First-principles data

Formula; System; Theory; Remark; Solution energy (taking up wurtzite ZnO and giving off rutile SnO2) [eV per Zn]
free-standing SnO₂(110) thin film (rutile, P42/mnm, 6 cation layers); 2 × 1 lateral supercell, no passivation, Zn_Sn ×1 and V_O ×1 per 43 Å² cell, dopants in the mid-slab layers; one-shot HSE06 on r2SCAN+rVV10 orbitals and geometries; not checked against measurements; 2.236